crystal; space group; case; method; result
Ti2Ta2Si3Ge; Pmm2; -; GGA-PBE; DOS near EF (about ±0.2 eV) 0.453 states/eV per atom
Co2Pd; P-3m1; +0.75% uniaxial strain along [0001]; GGA-PBEsol; "DOS near EF (about ±0.2 eV) 0.886 states/eV per atom; ⟨vF⟩ 3.654 10⁵ m/s; spin polarization ratio near the Fermi energy -61.67 %; maximum atom-resolved spin moment 1.790 μ_B"
SrTiNi2Zn; Amm2; -2% biaxial strain in the (001) plane; GGA-PBEsol; "DOS near EF (about ±0.2 eV) 0.773 states/eV per atom; E(ε) − E(0) 2.929 meV per atom; ⟨σ∥⟩ (tension positive) -1.268 GPa"
Ir3PtNiSi5; P4mm; -; r²SCAN; DOS near EF (about ±0.2 eV) 0.489 states/eV per atom
WGe2; I4/mmm; -0.75% uniaxial strain along [001]; PW91; "DOS near EF (about ±0.2 eV) 0.263 states/eV per atom; ⟨vF⟩ 4.539 10⁵ m/s"
C49 TiSi2; Cmcm; -; vdW-DF-C09; DOS near EF (about ±0.2 eV) 0.267 states/eV per atom
MoP; P-6m2; +0.8% uniaxial strain along [11-20]; r²SCAN; "DOS near EF (about ±0.2 eV) 0.386 states/eV per atom; ⟨vF⟩ 6.263 10⁵ m/s"
SrSi; Cmcm; -; GGA-PBE; "DOS near EF (about ±0.2 eV) 0.373 states/eV per atom; ⟨vF⟩ 3.818 10⁵ m/s"